With DFT-PBEsol, we obtain for polar orthorhombic ZrO₂ (space group 29) with cation-site In at 6.25% and compensating O vacancies on 1.56% of the O sublattice ((111)-oriented film at +2% epitaxial strain, biaxial, one Zr₃₀In₂O₆₃ special quasirandom structure, uniform switching through the t-phase) (remark: the same calculation in r2SCAN+rVV10 missed its lab check; probably an upper bound; real films switch at far lower fields) an intrinsic switching field from the maximum slope of the energy path, forward of 6.3 MV/cm and an Ec,int from the path's maximum slope, backward direction of 7.4 MV/cm.